Q: What does HSE06 hybrid DFT give for F_i near the a-Al2O3/a-InGaZn4O7 interface (d = 0.3 Å into a-Al2O3 (interface 1), coordination 2 Al for charge +3 and 1 Al + 1 Zn for charge -1) (remark: one site in one model; a metastable level; the glass itself may hold the carrier; this method missed its lab check; includes rebonding)?
A: The vertical level above valence band of amorphous InGaZn4O7 (charge 0 to -1) is 2.52 eV, the relaxation energy after the vertical transition (charge 0 to -1) is 1.64 eV and the mass-weighted displacement ΔQ between the charge states (0/-1) is 4.4 amu^½ Å.